First-principles data

| Crystal | Symmetry | Method | ΔEf [eV per atom] |
|---|---|---|---|
| BaPbNb2O6 | Fm-3m | vdW-DF-cx | -2.71 |